Co7Mo3Nb3 in R3m, rhombohedral, +2% [0001] uniaxial strain by DFT (LDA) => unit-cell edge length a 4.687 Å, c 25.72 Å, density ρ 9.967 g/cm³, average nearest-neighbour interatomic distance 2.456 Å, shortest Mo–neighbor distance in the first coordination shell 2.453 Å, d_max from Mo to its first coordination shell 2.993 Å
F3MgN3Pt3 in Pm, monoclinic by DFT-PBE => unit-cell edge length a 6.334 Å, lattice constant b 3.020 Å, c 7.674 Å, density ρ 8.436 g/cm³, average nearest-neighbour interatomic distance 1.924 Å, conventional unit cell angle β 108.1 °
ordered Sn0.25Si0.25Ge0.5 in R3m, rhombohedral, (0001) biaxial strain, ε = -0.8% by DFT (LDA) => unit-cell edge length a 4.054 Å, c 40.33 Å, density ρ 5.069 g/cm³, average nearest-neighbour interatomic distance 2.452 Å, shortest Ge–neighbor distance in the first coordination shell 2.371 Å, d_max from Ge to its first coordination shell 2.623 Å
GeO6Si2 in C222, orthorhombic, +0.5% [100] uniaxial strain by DFT-r2SCAN => unit-cell edge length a 5.144 Å, lattice constant b 9.009 Å, c 5.634 Å, density ρ 2.860 g/cm³, average nearest-neighbour interatomic distance 1.623 Å, shortest Si–neighbor distance in the first coordination shell 1.608 Å